Simulation summary

MgO (magnesia), rhodium incorporated on the magnesium sublattice, charge +2, spin 1/2, about D4h symmetry, nucleus: Rh with 6 O at 1.99 to 2.04 Å, part of the defect and with the most spin; HSE06 (remark: transition-metal guests' couplings missed their lab check; the orbital term is left out, and may be large); principal component of the ¹⁰³Rh A tensor smallest in absolute value: 18.2 MHz; rhodium-103 principal hyperfine constant of middle magnitude: 18.2 MHz; ¹⁰³Rh principal hyperfine coupling of largest magnitude: 93.6 MHz; A_iso,cp(¹⁰³Rh): 14.8 MHz